Computed values

With mBEEF, we obtain for Cu<sub>Li</sub> (site 1 of 2) in monoclinic H1 Li3 O4 Te1 (space group P2<sub>1</sub>/m) (1 in 12) (remark: doubtful: it includes the strain energy of another functional's geometry) a substitution energy E<sub>sub</sub> of 3.58 eV.

With GGA-PBEsol, we obtain for Ag<sub>Mg</sub> in orthorhombic magnesium indium oxide (MgIn<sub>2</sub>O<sub>4</sub>) (space group Imma) (1 in 4) (remark: doubtful) a substitution energy E<sub>sub</sub> of 6.18 eV.

With SCAN+rVV10, we obtain for Si<sub>P</sub> (site 4 of 5) in monoclinic Al2 In4 N1 P5 (space group Pm) (1 in 10) (remark: doubtful: it includes the strain energy of another functional's geometry) a substitution energy E<sub>sub</sub> of 2.01 eV.

Calculations on Br<sub>O</sub> in Zn<sub>2</sub>SiO<sub>4</sub> phase II (1 in 16) with LDA (remark: doubtful: it includes the strain energy of another functional's geometry) yield a substitution energy E<sub>sub</sub> of 5.28 eV.

With LDA, we obtain for Bi<sub>Sn</sub> in orthorhombic C6 Si5 Sn1 (space group Pmm2) (1 in 6) (remark: doubtful: it includes the strain energy of another functional's geometry) a substitution energy E<sub>sub</sub> of 2.63 eV.

Calculations on Te substituting for Se (site 2 of 3) in Zn6SSe5 (space group Pmm2) (1 in 10) with optB86b-vdW (remark: doubtful: it includes the strain energy of another functional's geometry) yield a substitution energy E<sub>sub</sub> of 0.68 eV.

Calculations on Br substituting for O (2-fold site) in BaSi4O9 (space group P-6c2) (1 in 18) with HSE (remark: doubtful: two programs disagree under PBEsol) yield a substitution energy E<sub>sub</sub> of 7.40 eV.

With LDA, we obtain for Sb<sub>As</sub> (site 4 of 7) in monoclinic As7 In8 P1 (space group Cm) (1 in 21) (remark: doubtful: it includes the strain energy of another functional's geometry) a substitution energy E<sub>sub</sub> of 0.34 eV.

Calculations on Sb<sub>Si</sub> (site 1 of 2) in trigonal C4 Mo1 Si1 Ti2 (space group P3m1) (1 in 6) with HSE yield a substitution energy E<sub>sub</sub> of 2.06 eV.

Calculations on Fe<sub>Sn</sub> in alpha-SnO (1 in 16) with r²SCAN (remark: doubtful: it includes the strain energy of another functional's geometry) yield a substitution energy E<sub>sub</sub> of 0.61 eV.

Calculations on Nb<sub>Zr</sub> in hexagonal ZrNiGa intermetallic (space group P-62m) (1 in 9) with PET-OMat-S (machine-learned potential) yield a substitution energy E<sub>sub</sub> of 1.00 eV.

With SOGGA, we obtain for Br<sub>O</sub> in rhombohedral iron oxide (Fe<sub>2</sub>O<sub>3</sub>) (space group R-3c) (1 in 24) (remark: doubtful: it includes the strain energy of another functional's geometry) a substitution energy E<sub>sub</sub> of 7.61 eV.

Calculations on Nb<sub>Bi</sub> in anti-ThCr2Si2-type La<sub>2</sub>BiO<sub>2</sub> (1 in 5) with PET-MAD-S 1.6 (machine-learned potential) yield a substitution energy E<sub>sub</sub> of 4.62 eV.

With r²SCAN, we obtain for Hg<sub>In</sub> in rhombohedral indium gallium nitride (In<sub>6</sub>GaN<sub>7</sub>) (space group R-3) (1 in 12) a substitution energy E<sub>sub</sub> of 3.27 eV.

With r²SCAN, we obtain for Ga<sub>Si</sub> in tetragonal barium cobalt silicide (BaCo<sub>2</sub>Si<sub>2</sub>) (space group I4/mmm) (1 in 10) a substitution energy E<sub>sub</sub> of 0.70 eV.

Calculations on Lu substituting for Y in SrY2O4 (space group Fd-3m) (1 in 8) with GGA-PBEsol yield a substitution energy E<sub>sub</sub> of 0.10 eV.